Simulation summary

At the LAK on r2SCAN geometries level, an In atom (bonded to 5 O; 3.24 Å from the defect) at interstitial H (charge -1; as H on metal; nearest metals Zn at 1.8 Å, In at 1.9 Å, Zn at 2.7 Å, Ga at 2.7 Å and In at 2.8 Å) in reduced-density amorphous InGaZnO$_4$ (ρ = 5.24 g cm⁻³) (remark: such values missed their lab check, which had only other elements; a learned potential made the glass; usually not the lowest form at this charge; includes a lasting rearrangement of the glass) shows a C_Q (e²qQ/h) of ¹¹⁵In of 219 MHz. At the HSE06 ΔSCF on r2SCAN+rVV10 geometries level, a C atom (in C6H18N3Sn; bonded to 3 H and N; one of 6 alike) of the adsorbed product of the step O-H* + Sn(NMe2)4 → O-Sn(NMe2)3* + HNMe2 on SiO$_2$(101) (α-cristobalite, single SiOH: 4.9 nm⁻²) (coverage 0.61 per nm²) (remark: its lab check passed, but had no case like this; the product may have lower forms) shows a C 1s core ionization energy (relative to the vacuum level of the surface with no adsorbate, calibrated using one experimental peak) of 291.44 eV.